MnP-type IrSi was studied in r2SCAN meta-GGA, where its lowest mode Grüneisen parameter among Γ-point phonons above 50 cm⁻¹ equals 0.35, its mode Grüneisen parameter γ_i for the highest zone-centre optical mode equals 0.87, its slope of wavenumber versus pressure for the highest mode at the Brillouin zone centre equals 1.76 cm⁻¹ per GPa, its maximum zone-center phonon frequency without the nonanalytic correction equals 434 cm⁻¹, its pressure coefficient of the highest-frequency Raman mode equals 5.08 cm⁻¹ per GPa and its bulk modulus under hydrostatic pressure equals 215 GPa.
InGeTe3 [P-31m] was studied in r2SCAN+rVV10, where its lowest mode Grüneisen parameter among Γ-point phonons above 50 cm⁻¹ equals -0.38, its mode Grüneisen parameter γ_i for the highest zone-centre optical mode equals 0.33, its pressure coefficient of the highest-frequency Raman mode equals 4.18 cm⁻¹ per GPa, its slope of wavenumber versus pressure for the highest mode at the Brillouin zone centre equals 4.18 cm⁻¹ per GPa, its maximum zone-center phonon frequency without the nonanalytic correction equals 286 cm⁻¹ and its bulk modulus under hydrostatic pressure equals 23 GPa.
Within r2SCAN meta-GGA, Cu3TaTe4 [P-43m] is found to have a lowest mode Grüneisen parameter among Γ-point phonons above 50 cm⁻¹ of -0.19, a mode Grüneisen parameter γ_i for the highest zone-centre optical mode of 0.32, a slope of wavenumber versus pressure for the highest mode at the Brillouin zone centre of 2.09 cm⁻¹ per GPa, a maximum zone-center phonon frequency without the nonanalytic correction of 225 cm⁻¹, a dω/dP of the highest-frequency Raman mode of 2.09 cm⁻¹ per GPa and a bulk modulus under hydrostatic pressure of 34 GPa.
Within r2SCAN meta-GGA, La3Rh4Ge4 [Immm] is found to have a lowest mode Grüneisen parameter among Γ-point phonons above 50 cm⁻¹ of 1.06, a mode Grüneisen parameter γ_i for the highest zone-centre optical mode of 2.10, a slope of wavenumber versus pressure for the highest mode at the Brillouin zone centre of 4.46 cm⁻¹ per GPa, a maximum zone-center phonon frequency without the nonanalytic correction of 249 cm⁻¹, a pressure coefficient of the highest-frequency Raman mode of 4.46 cm⁻¹ per GPa and a bulk modulus under hydrostatic pressure of 117 GPa.
Within r2SCAN meta-GGA, TaFeGe [Pnma] is found to have a lowest mode Grüneisen parameter among Γ-point phonons above 50 cm⁻¹ of 0.35, a mode Grüneisen parameter γ_i for the highest zone-centre optical mode of 1.63, a slope of wavenumber versus pressure for the highest mode at the Brillouin zone centre of 2.84 cm⁻¹ per GPa, a maximum zone-center phonon frequency without the nonanalytic correction of 319 cm⁻¹, a pressure coefficient of the highest-frequency Raman mode of 2.76 cm⁻¹ per GPa and a bulk modulus under hydrostatic pressure of 183 GPa.
ZrMoGe [Pnma] was studied in r2SCAN meta-GGA, where its lowest mode Grüneisen parameter among Γ-point phonons above 50 cm⁻¹ equals 1.11, its mode Grüneisen parameter γ_i for the highest zone-centre optical mode equals 1.74, its slope of wavenumber versus pressure for the highest mode at the Brillouin zone centre equals 2.90 cm⁻¹ per GPa, its maximum zone-center phonon frequency without the nonanalytic correction equals 297 cm⁻¹, its pressure coefficient of the highest-frequency Raman mode equals 2.90 cm⁻¹ per GPa and its bulk modulus under hydrostatic pressure equals 178 GPa.
HfNiGe [Pnma] was studied in r2SCAN meta-GGA, where its lowest mode Grüneisen parameter among Γ-point phonons above 50 cm⁻¹ equals 1.38, its mode Grüneisen parameter γ_i for the highest zone-centre optical mode equals 1.85, its slope of wavenumber versus pressure for the highest mode at the Brillouin zone centre equals 2.98 cm⁻¹ per GPa, its maximum zone-center phonon frequency without the nonanalytic correction equals 276 cm⁻¹, its pressure coefficient of the highest-frequency Raman mode equals 2.98 cm⁻¹ per GPa and its bulk modulus under hydrostatic pressure equals 171 GPa.
Within r2SCAN meta-GGA, Nb2NiSi2 [P4/mbm] is found to have a lowest mode Grüneisen parameter among Γ-point phonons above 50 cm⁻¹ of 1.41, a mode Grüneisen parameter γ_i for the highest zone-centre optical mode of 1.41, a slope of wavenumber versus pressure for the highest mode at the Brillouin zone centre of 3.62 cm⁻¹ per GPa, a maximum zone-center phonon frequency without the nonanalytic correction of 520 cm⁻¹, a pressure coefficient of the highest-frequency Raman mode of 3.62 cm⁻¹ per GPa and a bulk modulus under hydrostatic pressure of 202 GPa.